First-principles data

PBEsol ΔSCF on r2SCAN+rVV10 geometries gives a C atom (bonded to 3 H and C; one of 4 alike) of intact adsorbed Si(OEt)4 on ZrO₂(1̄11) (monoclinic, clean surface) (θ = 0.75 nm⁻²) (remark: not checked against measurements) a core-level C 1s binding-energy shift (relative to C bonded to 3 H and C in gaseous Si(OEt)4) of -0.23 eV.
PBEsol ΔSCF on r2SCAN+rVV10 geometries gives a C atom (in C12H29HfN3; bonded to H, N and C) of the adsorbed product of the step O-Hf(NEt2)3* + H → O-Hf(NEt2)2(NEtCHMe)* + H2 (earlier: Hf(NEt2)4 binds at O-H and loses NEt2 as HNEt2) on silanol-terminated SiO₂ (α-cristobalite, (101) face) with 4.9 single ≡Si–OH sites per nm² (θ = 0.61 nm⁻²) (remark: not checked against measurements; the product may have lower forms; about the mean of a spin-split line) a core-level C 1s binding-energy shift (relative to C bonded to 2 H, N and C in gaseous Hf(NEt2)4, a mean over 8 such atoms) of -0.72 eV.
HSE06 ΔSCF on r2SCAN+rVV10 geometries gives a C atom (bonded to 3 H and N; one of 4 alike) of intact adsorbed Hf(NEtMe)4 on HfO₂(1̄11) (monoclinic, clean surface) (θ = 0.76 nm⁻²) (remark: not checked against measurements) a core-level C 1s binding-energy shift (relative to C bonded to 3 H and N in gaseous Hf(NEtMe)4, a mean over 4 such atoms) of -0.70 eV.
r2SCAN ΔSCF on r2SCAN+rVV10 geometries predicts that a C atom (in a molecule with no bond to the surface; bonded to 3 H and C) of intact adsorbed Pt(MeCp)Me3 on hydroxylated α-Al2O3(0001), with 15.3 bridging OH per nm² (coverage 0.73 per nm²) (remark: not checked against measurements) has a core-level C 1s binding-energy shift (relative to C bonded to 3 H and C in gaseous Pt(MeCp)Me3) of -1.00 eV, an initial-state part of the C 1s shift (relative to C bonded to 3 H and C in gaseous Pt(MeCp)Me3) of -0.17 eV and a final-state (screening) part of the C 1s shift (relative to C bonded to 3 H and C in gaseous Pt(MeCp)Me3) of -0.83 eV.
PBEsol ΔSCF on r2SCAN+rVV10 geometries gives a C atom (in C12H33HfN4, which has no bond to the surface; bonded to 3 H and C; one of 4 alike) of reacted Hf(NEtMe)4 (turned into C12H33HfN4 (with H from the slab, with no bond to the surface)) on (0001) surface of ruthenium with every fcc hollow occupied by one hydrogen atom (θ = 0.63 nm⁻²) (remark: not checked against measurements; other products may be lower; the hole is probably overscreened in this small cell) a core-level C 1s binding-energy shift (relative to C bonded to 3 H and C in gaseous Hf(NEtMe)4, after adding the adsorbate-free surface's work function) of 0.26 eV.
HSE06 ΔSCF on r2SCAN+rVV10 geometries gives a C atom (in C2H4; bonded to 2 H and C, and to C of the surface) of reacted C2H4 (turned into C3H7 (with CH3 from the slab, on Si)) on Si(111) with a full monolayer of CH₃ in on-top sites (θ = 0.87 nm⁻²) (remark: not checked against measurements; other products may be lower) a core-level C 1s binding-energy shift (relative to C bonded to 2 H and C in gaseous C2H4) of -1.89 eV.
PBEsol ΔSCF on r2SCAN+rVV10 geometries gives a C atom (in C4H10AlO; bonded to 3 H and C; one of 2 alike) of the adsorbed product of the step O-H* + AlMe2(OiPr) → O-AlMe(OiPr)* + CH4 on hydroxylated anatase TiO2(001), with 4.7 terminal OH per nm² (coverage 0.78 per nm²) (remark: not checked against measurements; the real surface's full reconstruction is left out; the product may have lower forms) a core-level C 1s binding-energy shift (relative to C bonded to 3 H and C in gaseous AlMe2(OiPr)) of -0.39 eV.
r2SCAN ΔSCF on r2SCAN+rVV10 geometries predicts that a C atom (bonded to 2 H and 2 C; one of 2 alike) of intact adsorbed butanal on bare Co(0001) (coverage 1.19 per nm²) (remark: not checked against measurements; the hole is probably overscreened in this small cell; a charge-transfer final state, so the main line may lie higher) has a core-level C 1s binding-energy shift (relative to C bonded to 2 H and 2 C in gaseous butanal, a mean over 2 such atoms, after adding the adsorbate-free surface's work function) of -1.11 eV and a final-state (screening) part of the C 1s shift (relative to C bonded to 2 H and 2 C in gaseous butanal, a mean over 2 such atoms, after adding the adsorbate-free surface's work function) of -1.83 eV.
r2SCAN ΔSCF on r2SCAN+rVV10 geometries predicts that a C atom (in C2F2; bonded to C and F, and to Si of the surface) of reacted hexafluorobutadiene (split into C2F3 (on N and Si), C2F2 (on N and Si) and F (on Si)) on adsorbate-free β-Si₃N₄(0001) (θ = 0.67 nm⁻²) (remark: not checked against measurements; the surface is metastable, as it has a lower form; other products may be lower) has a core-level C 1s binding-energy shift (relative to C bonded to 2 C and F in gaseous C4F6) of -2.83 eV, an initial-state part of the C 1s shift (relative to C bonded to 2 C and F in gaseous C4F6) of -0.96 eV and a final-state (screening) part of the C 1s shift (relative to C bonded to 2 C and F in gaseous C4F6) of -1.87 eV.